First-principles data

- trigonal PdTeSe (P3m1), superlattice with a 3 + 3 repeat: r2SCAN+D3(BJ)+SOC electronic density of states near the Fermi level (within about 0.4 eV) 0.458 states/eV per atom
- Sc2NAs (R-3m): OFR2 electronic density of states near the Fermi level (within about 0.4 eV) 0.256 states/eV per atom
- trigonal MgCo2Zn3SnSi (P3m1), superlattice with a 2 + 2 repeat: vdW-DF2 electronic density of states near the Fermi level (within about 0.4 eV) 0.395 states/eV per atom
- Heusler TiCo2Si: vdW-DF-cx electronic density of states near the Fermi level (within about 0.4 eV) 0.608 states/eV per atom, spin polarisation near the Fermi level -4.90 %, maximum local spin moment 0.936 Bohr magnetons
- FeB-type TiSi (Pnma): HSE06 electronic density of states near the Fermi level (within about 0.4 eV) 0.253 states/eV per atom
- hexagonal MnAl2Ge (P6_3/mmc): r²SCAN electronic density of states near the Fermi level (within about 0.4 eV) 0.517 states/eV per atom
- tetragonal W2Pt2AlCu (P4mm), superlattice with a 1 + 1 repeat: PBEsol electronic density of states near the Fermi level (within about 0.4 eV) 0.566 states/eV per atom
- tetragonal TaNbAu8Ag2 (P4/mmm), superlattice with a 2 + 2 repeat: PBEsol electronic density of states near the Fermi level (within about 0.4 eV) 0.460 states/eV per atom
- orthorhombic Ge2AsP (Aem2), superlattice with a 2 + 2 repeat: PBEsol electronic density of states near the Fermi level (within about 0.4 eV) 0.266 states/eV per atom
- orthorhombic Ti2CoRhCu2 (Amm2), superlattice with a 1 + 1 repeat: optB88-vdW electronic density of states near the Fermi level (within about 0.4 eV) 0.526 states/eV per atom
- tetragonal BaSrCu6Si2 (P-4m2), superlattice with a 1 + 1 repeat: r2SCAN+SOC electronic density of states near the Fermi level (within about 0.4 eV) 0.402 states/eV per atom
- AmI3 (P63/m): PBEsol (remark: doubtful) electronic density of states near the Fermi level (within about 0.4 eV) 1.609 states/eV per atom, spin polarisation near the Fermi level 93.34 %
- tetragonal TaNbPd (P4/mbm), superlattice with a 1 + 1 repeat: PBEsol electronic density of states near the Fermi level (within about 0.4 eV) 0.926 states/eV per atom
- orthorhombic RuSiTe4 (Pca2_1), superlattice with a 2 + 2 repeat: r²SCAN electronic density of states near the Fermi level (within about 0.4 eV) 0.348 states/eV per atom
- rhombohedral VCoIrSi3 (R3m), superlattice with a 1 + 1 repeat: PBEsol electronic density of states near the Fermi level (within about 0.4 eV) 0.596 states/eV per atom
- Ir2CoNi (I-4m2): AM05 electronic density of states near the Fermi level (within about 0.4 eV) 1.362 states/eV per atom